Zn at the Σ5 symmetric tilt grain boundary with [001] tilt axis and (210) GB plane in bcc W, 0.90 nm² per solute atom / r2SCAN (remark: only its sign was checked against measurements; the fracture surfaces are metastable) / free-surface minus interface segregation energy per solute atom (Rice-Wang, negative = embrittling), with the most stable site on either fracture surface: -1.31 eV / change in work of separation per area, solute in the most favourable surface site on either side of the fracture: -0.23 J m-2